Formula; Space group; System; expt.; Functional; Remark; Result
beryllium cadmium sulfide BeCd3S4; I-42m, tetragonal; (100)-oriented surface, 11.2 Å film; -; HSE06; -; E_vac − E_VBM 6.74 eV
magnesium rhodium cobalt boride Mg2Rh5CoB2; P4/mbm, tetragonal; Li incorporated on the Mg sublattice, 1 in 8; -; r²SCAN; -; "a 9.306 Å; c-axis lattice parameter 2.891 Å; average distance from the dopant site to its 15 nearest neighbors 2.809 Å; relative change in volume per atom -0.498 %"
Mg4GaSn; P4/mmm; (101) surface, 3.8 Å film; -; HISS; -; density of states N(E) averaged over approximately EF ± 0.2 eV 0.488 states/eV per atom
TiAl3-type TaPd3; -; Fe incorporated on the Pd sublattice (site 1 of 2), 1 in 27; -; BEEF-vdW; -; "density of states N(E) averaged over approximately EF ± 0.4 eV 0.443 states/eV per atom; spin polarization near EF -12.48 %; total magnetic moment per cell 1.828 Bohr magnetons; largest single-site spin moment (m_max) 2.067 Bohr magnetons"
RuIrCo3 intermetallic; Imm2, orthorhombic; -; -; HISS; -; net magnetic moment μ 1.65 μB/atom
Hf6MnSn2 intermetallic; P-62m, hexagonal; neutral missing Sn atom, 27-atom cell, from the pure elements; -; PBEsol; -; defect formation enthalpy ΔHf 3.54 eV
K2CdGeSe4; I-42m, tetragonal; -; -; PBEsol; -; "hole conductivity effective mass (directional harmonic mean) 0.879 m_e; arithmetic mean of the Voigt and Reuss shear moduli 12.24 GPa; Hill Young's modulus EH 31.30 GPa; elastic stiffness constant C11 40.09 GPa; elastic stiffness constant C12 13.13 GPa"
Ir3PtGa4 intermetallic; P4/mmm, tetragonal; (110)-oriented surface, 10.3 Å film; -; PBEsol; -; density of states N(E) averaged over approximately EF ± 0.2 eV 0.394 states/eV per atom
niobium molybdenum rhenium sulfide Nb2MoReS8; Imm2, orthorhombic; Bi incorporated on the S sublattice (site 3 of 4), 1 in 16; -; r2SCAN+D3(BJ); doubtful: the average over energy may be far from the value at the Fermi level itself, and can even change the other way; density of states N(E) averaged over approximately EF ± 0.4 eV 0.490 states/eV per atom
LaYPdCu intermetallic; F-43m, cubic; (110)-oriented surface, 10.0 Å film; -; HSEsol+SOC; -; calculated band-gap energy 0.00 eV
alpha-quartz SiO2; -; (0001)-oriented surface, 9.1 Å film; SiO2 (quartz, P3121): mean surface energy = 0.78 J/m² (powder); PBEsol; -; surface energy 2.40 J/m^2
tin sulfide SnS2; I41/amd, tetragonal; Re incorporated on the Sn sublattice, 1 in 8; undoped SnS2 (berndtite, P-3m1): band gap = 2.1 eV; HSE06; -; "calculated widest band gap in the vicinity of the Fermi level 1.163 eV; calculated ε(lowest unoccupied) − ε(highest occupied) 1.163 eV; total magnetic moment per cell 3 Bohr magnetons; largest single-site spin moment (m_max) 1.958 Bohr magnetons"
CoNi3Si8; Fmmm; As substituting for Si, 1 in 16; -; r²SCAN; -; "a 7.590 Å; lattice parameter b 7.607 Å; c-axis lattice parameter 10.81 Å; average distance from the dopant site to its 4 nearest neighbors 2.371 Å; relative change in volume per atom 2.090 %"
Hf4Cr2CN5; P-3m1, trigonal; neutral missing Hf atom (next to 3 C and 3 N), 48-atom cell, from the pure elements; -; PBEsol; -; defect formation enthalpy ΔHf 5.01 eV
ordered Cu2ZnSi0.5Ge0.5Se4; Amm2, orthorhombic; -; -; PET-OMAD-S+D3(BJ) (machine-learned potential); -; volume per atom 20.4 Å^3/atom
tantalum cobalt phosphide Ta4CoP; P4/mcc, tetragonal; -; -; HSEsol; -; density of states N(E) averaged over approximately EF ± 0.4 eV 0.436 states/eV per atom
YTeO; Cmce, orthorhombic; -; -; PBEsol; -; volume per atom 20.2 Å^3/atom
tin selenide SnSe; I4/mmm, tetragonal; Br incorporated on the Se sublattice, 1 in 18; -; LDA; doubtful: it includes the strain energy of another functional's geometry; substitutional energy -0.76 eV
strontium sulfide SrS2; C2/c, monoclinic; -; -; PBEsol; -; volume per atom 24.5 Å^3/atom
SrRhZnIn; R3m; (11-20) surface, 8.8 Å film; -; PET-OMAD-S (machine-learned potential); -; surface energy 0.86 J/m^2
Mn2Ga intermetallic; Fmmm, orthorhombic; -; Mn2Ga (D022, I4/mmm): saturation moment per atom = 0.47 μB; HSE06; -; net magnetic moment μ 2.59 μB/atom
ScIrBi intermetallic; F-43m, cubic; (110)-oriented surface, 9.0 Å film; -; vdW-DF3-opt1; doubtful: it includes the strain energy of another functional's geometry; surface energy 1.23 J/m^2
lanthanum nickel silicide LaNi6Si4; P-6m2, hexagonal; Bi incorporated on the Si sublattice (9-fold site), 1 in 12; -; optB88-vdW; -; density of states N(E) averaged over approximately EF ± 0.4 eV 0.583 states/eV per atom
La3SeO3; R-3, rhombohedral; -; -; r²SCAN; -; E_form -3.34 eV per atom
TiNb4 intermetallic; C2/m, monoclinic; (100)-oriented surface, 13.4 Å film; -; r2SCAN+D3(BJ)-ATM; -; density of states N(E) averaged over approximately EF ± 0.2 eV 1.267 states/eV per atom
CoNi6Cu; P4/mmm; neutral Co-on-Ni antisite (next to 4 Co and 8 Ni), 32-atom cell; -; PBEsol; -; "density of states N(E) averaged over approximately EF ± 0.4 eV 1.229 states/eV per atom; spin polarization near EF -61.40 %; total magnetic moment per cell 21.98 Bohr magnetons; largest single-site spin moment (m_max) 1.762 Bohr magnetons"
Sr3Mg2 intermetallic; P4/mbm, tetragonal; Ca incorporated on the Sr sublattice (4-fold site), 1 in 18; -; PBEsol; -; substitutional energy 0.02 eV
Mg3IrO6; R-3; Pt substituting for Ir (site 2 of 2), 1 in 4; -; r²SCAN; "not the ground state; doubtful: two programs disagree under PBEsol"; "total magnetic moment per cell 7 Bohr magnetons; largest single-site spin moment (m_max) 1.327 Bohr magnetons"
magnesium ruthenium oxide MgRuO4; I41/a, tetragonal; -; -; HSE06; doubtful; calculated band-gap energy 0.91 eV
Zn6SSe2Te3; Pm, monoclinic; neutral Se interstitial, 24-atom cell; -; PBEsol; -; largest host-atom relaxation distance 1.126 Å
Sc3Zr; -; (0001) film, about 8 Å thick, with Y for the outermost Sc; -; HSE06; -; WF 3.81 eV
Zr2NbPt9 intermetallic; P4/mmm, tetragonal; Fe incorporated on the Pt sublattice (site 2 of 4), 1 in 18; -; optPBE-vdW; doubtful: it includes the strain energy of another functional's geometry; substitutional energy 0.87 eV